formula  theory  remark  reaction energy for separately adsorbed reactants and products [eV]
surface decomposition of SiCl₂OCH₃* to SiClOCH₃* + Cl* on the Si termination of NbSi₂(101̄2)  RPBE//rev-vdW-DF2  not checked against measurements  0.08
CN(ads) → C(ads) + N(ads) on Mo(111)  r2SCAN+rVV10//rev-vdW-DF2  not checked against measurements  -0.16